Simulation summary

tetragonal LaRh2B2N (space group #139) by DFT (r2SCAN) → shear modulus 87 GPa, Young's modulus 228 GPa
cubic barium zinc tungstate(1 1 1) surface (space group #225), slab: large by the study of adsorption in BEEF-vdW (on RPBE's structures) → spread of the adsorption energy of OH over BEEF-vdW's ensemble 0.30 eV
tetragonal TlAg4Se3(1 1 0) surface (space group #123) by DFT (r2SCAN) → surface energy 0.29 J/m²
orthorhombic Pd4GeAs (space group #62) by DFT (r2SCAN) → energy of formation -0.46 eV per atom
tetragonal PuRu2Si2 (space group #139) by DFT (r2SCAN) → net moment 0.00 μB per atom
alpha-Bi2O2(SeO3) (space group Aem2) by DFT (r2SCAN) → density 7.40 g/cm³, energy above competing phases -52 meV/atom, cohesive energy 3.86 eV/atom
tetragonal Cu2BeGeTe4 (space group #82) by hybrid DFT (HSE06) → complexity factor of the holes in HSE06 1.2, hole mass in HSE06, in the lightest direction 0.34 mₑ, hole mass in HSE06, in the heaviest direction 0.39 mₑ, least vertical distance from the holes' band to the next, near its edge, in HSE06 0.03 eV, assured complexity factor of the holes in HSE06 1.2, assured density-of-states mass of the holes in HSE06 0.43 mₑ
Cu2ZrSn (space group P63/mmc), interstitial O by DFT (r2SCAN) → binding energy of one added O atom 2.30 eV, volume that one added O atom takes up 13.2 Å³, change of the cell's net moment with one O atom added 0.00 μB
monoclinic Ag16Sn7WSe16S8 (space group #6) by r2SCAN+rVV10 → net moment 0.00 μB per atom
monoclinic WMoNiP3(4 0 1) surface (space group #12), non-spin-polarized by DFT (r2SCAN) → surface energy 1.67 J/m²
defect chalcopyrite Hg2SnSe4 (space group I-4) by hybrid DFT (HSE06) → net moment 0.00 μB per atom
monoclinic RhSe2Cl7 (space group #14), potassium substituting for rhodium by r2SCAN+rVV10, against HSE06's band edges → defect's acceptor level, above the valence-band top 1.98 eV, defect's deepest level, from the nearer band edge 1.27 eV
orthorhombic ordered Ta0.4Nb0.6 (space group #69), fluorine interstitial defect by DFT (r2SCAN) → binding energy of one added F atom 2.52 eV, volume that one added F atom takes up 10.8 Å³, change of the cell's net moment with one F atom added 0.00 μB
hexagonal ScFe6Sn6(0001) surface (space group #191) by RPBE → adsorption energy of H by RPBE -0.41 eV, adsorption energy of OH by RPBE 0.11 eV, adsorption energy of H less that of OH by RPBE -0.53 eV
monoclinic Mg4Mn5Te3O18 (space group #15) by r2SCAN+U → energy of formation -2.04 eV per atom
monoclinic Ti5Sn2 (space group #12) by DFT (r2SCAN) → computed band gap 0.00 eV
neodymium aluminate perovskite (space group #167) by DFT (r2SCAN) → energy of formation -3.58 eV per atom [expt.: formation enthalpy -1794.1 kJ/mol (perovskite, 298 K)]
ScZr2Sb (space group P42/mmc), (112) surface by r2SCAN+rVV10 → work function 3.49 eV
cubic sodium tetraselenophosphate (space group #217) by r2SCAN+rVV10 → volume 23.7 Å³ per atom
AuBe5-type ZrNi5(2 1 0) surface (space group #216) by DFT (r2SCAN) → surface energy 2.51 J/m²
RuBe4Cd3Sn8P16 (space group P1) by r2SCANh → net moment 0.00 μB per atom
CdZn4O5 (space group I-4) by HSE06+D3 → volume 12.4 Å³ per atom
trigonal Bi3GaSi6O18 (space group #143) by a learned potential, harmonic, on a structure that the potential relaxed and DFT didn't → lowest optical phonon at Γ (negative if imaginary) by a learned potential 59 cm⁻¹, highest phonon at Γ without the LO shift by a learned potential 1104 cm⁻¹, lowest phonon among the waves that double the cell (negative if imaginary) by a learned potential 20 cm⁻¹, most imaginary phonon (negative, or 0 if there is none) by a learned potential 0 cm⁻¹, top of the phonon spectrum by a learned potential 1138 cm⁻¹, mean phonon frequency by a learned potential 473 cm⁻¹
tetragonal MgNiO2 (space group #123) by DFT (r2SCAN) → density 5.24 g/cm³, energy above competing phases -6 meV/atom, cohesive energy 5.10 eV/atom
rhombohedral Y2Au2Zn15(0001) surface (space group #166) by DFT (r2SCAN) → surface energy 1.11 J/m²
monoclinic Pd5S2(1 0 0) surface (space group #15) by DFT (r2SCAN) → adsorption energy of H by r2SCAN -0.29 eV, adsorption energy of CO by r2SCAN -0.967 eV, adsorption energy of H less that of CO by r2SCAN 0.68 eV
orthorhombic Ag5Au2Al (space group #55) by DFT (r2SCAN) → net moment 0.00 μB per atom
monoclinic PtIn7As8S32 (space group #5) by r2SCAN+rVV10 → shear modulus 12 GPa, Young's modulus 31 GPa
6H-perovskite Ba3CoIr2O9(10-10) surface by RPBE → adsorption energy of O by RPBE 1.716 eV, adsorption energy of OOH by RPBE 3.50 eV, adsorption energy of O less that of OOH by RPBE -1.79 eV
BaCa2MgSi2O8 (space group P-3) by DD-RSH-CAM → computed band gap by DD-RSH-CAM 8.80 eV
cubic Pd2TiIn (space group #225) by DFT (r2SCAN) → shear modulus 32 GPa, Young's modulus 90 GPa
TlHg3Se2 (space group C2/m) by r2SCAN+rVV10 → density 9.70 g/cm³, energy above competing phases 46 meV/atom, cohesive energy 1.87 eV/atom